DFT results

NaBa2O [Cmme], wavelength: 633, thickness: 10
functional: r²SCAN+rVV10
reflectivity difference ΔR between polarisations at λ = 633 nm: 5 points

Na2AlO2 [R-3m], wavelength: 633, thickness: 10
functional: PBEsol
reflectivity difference ΔR between polarisations at λ = 633 nm: 75 points

fluorite-type purple plague, wavelength: 633, thickness: 10
functional: PBEsol
reflectivity difference ΔR between polarisations at λ = 633 nm: 0 points

RbK7ZnSn [P3m1], wavelength: 633, thickness: 10
functional: r²SCAN
reflectivity difference ΔR between polarisations at λ = 633 nm: 11 points

Na8PdBi7Sb2 [Pmma], wavelength: 633, thickness: 10
functional: r²SCAN+rVV10
reflectivity difference ΔR between polarisations at λ = 633 nm: 65 points